Simulation summary

η2-CuAl(100), 13.7 Å film
functional: GGA-PBEsol
work function: 4.04 eV

Ga$_{6}$AsSb$_{5}$ (space group Pmm2, No. 25)
functional: GGA-PBEsol
lattice constant a: 4.272 Å
lattice constant b: 12.84 Å
lattice constant c: 6.027 Å

Zr$_{3}$N$_{2}$ (space group R-3c, No. 167)
functional: LDA
density of states within about 0.2 eV of the Fermi level: 0.411 states/eV per atom

Al2AsP (space group P21/m)
functional: GGA-PBEsol
remark: doubtful
mean electron mass: 0.18 electron masses

ordered Sc$_{0.75}$Al$_{0.25}$N (space group C2/m, No. 12)
functional: GGA-PBEsol
shortest distance between two atoms: 2.119 Å

L21 AlCo$_{2}$Cr(110), 6.0 Å film
functional: GGA-PBEsol
remark: doubtful
net moment: 0.28 μB per atom

Mo$_{3}$W$_{2}$S$_{3}$Se$_{7}$ (space group Cm, No. 8)
functional: r²SCAN+D3(BJ)
hole mass (harmonic mean over directions): 0.824 m_e

Ru$_{2}$Si(100) (space group Pnma, No. 62), 5.2 Å film
functional: GGA-PBEsol
density of states within about 0.2 eV of the Fermi level: 1.058 states/eV per atom

GaSc$_{2}$N$_{3}$(10-10) (space group P-3m1, No. 164), 10.9 Å film
functional: GGA-PBEsol
electron affinity: 3.36 eV

Co4HfZrSi4 (space group Cmmm), Ge substituting for Si (site 1 of 2), 25% Ge
functional: GGA-PBE
lattice constant a: 5.311 Å
lattice constant b: 9.736 Å
lattice constant c: 5.312 Å
mean distance from the doped site to its 5 nearest neighbours: 2.324 Å
change in volume per atom: 2.133 %

MgGeP2 (space group I-42d), (110) surface, 6.2 Å film
functional: HSE06@PBE
ionization potential: 5.77 eV

SrRbCO$_{3}$F(11-20) (space group P-6m2, No. 187), 7.9 Å film
functional: HSE06
ionization potential: 6.48 eV